First-principles data

1. orthorhombic RuB$_4$ (Pmmn, No. 59): r2SCAN meta-GGA interband ε2 (3 eV) 9.5, interband ε2 (5 eV) 13
2. orthorhombic Nb$_{14}$RhPd (Cmmm, No. 65): r2SCAN meta-GGA interband ε2 (0.5 eV) 151, interband ε2 (0.75 eV) 92, interband ε2 (1 eV) 60, interband ε2 (1.25 eV) 45, interband ε2 (1.5 eV) 34, interband ε2 (2 eV) 26
3. TaNiPd6 (I4/mmm): r2SCAN meta-GGA interband ε2 (0.5 eV) 46, interband ε2 (0.75 eV) 52, interband ε2 (1 eV) 56, interband ε2 (1.25 eV) 57, interband ε2 (1.5 eV) 43, interband ε2 (2 eV) 34
4. LaPt4GaAl2 (R-3m): r2SCAN meta-GGA interband ε2 (3 eV) 9.3, interband ε2 (5 eV) 7.3
5. orthorhombic Y$_4$PdSe$_3$ (Cmmm, No. 65): r2SCAN meta-GGA interband ε2 (0.5 eV) 46, interband ε2 (0.75 eV) 32, interband ε2 (1 eV) 19, interband ε2 (1.25 eV) 12, interband ε2 (1.5 eV) 7.6, interband ε2 (2 eV) 7.2
6. Ir2TaAl (P4/mmm): r2SCAN meta-GGA interband ε2 (3 eV) 19, interband ε2 (5 eV) 12
7. orthorhombic MgIr (Cmmm, No. 65): r2SCAN meta-GGA interband ε2 (0.5 eV) 40, interband ε2 (0.75 eV) 37, interband ε2 (1 eV) 41, interband ε2 (1.25 eV) 38, interband ε2 (1.5 eV) 26, interband ε2 (2 eV) 20
8. tetragonal SrPdAgAs$_2$ (P4/nmm, No. 129): r2SCAN meta-GGA interband ε2 (0.5 eV) 47, interband ε2 (0.75 eV) 31, interband ε2 (1 eV) 36, interband ε2 (1.25 eV) 25, interband ε2 (1.5 eV) 17, interband ε2 (2 eV) 6.6
9. tetragonal La$_2$MgCu$_4$Ga$_3$ (P$\bar{4}$m2, No. 115): r2SCAN meta-GGA interband ε2 (0.5 eV) 110, interband ε2 (0.75 eV) 56, interband ε2 (1 eV) 35, interband ε2 (1.25 eV) 27, interband ε2 (1.5 eV) 18, interband ε2 (2 eV) 12
10. hcp Cd (P63/mmc): r2SCAN meta-GGA interband ε2 (0.5 eV) 0.58, interband ε2 (0.75 eV) 0.22, interband ε2 (1 eV) 12, interband ε2 (1.25 eV) 59, interband ε2 (1.5 eV) 60, interband ε2 (2 eV) 32
11. Ba2Ni2Ge (R-3m): r2SCAN+rVV10 interband ε2 (3 eV) 7.6, interband ε2 (5 eV) 4.4
12. tetragonal SrRuGa$_6$ (P4/mmm, No. 123): r2SCAN meta-GGA interband ε2 (3 eV) 14, interband ε2 (5 eV) 8.1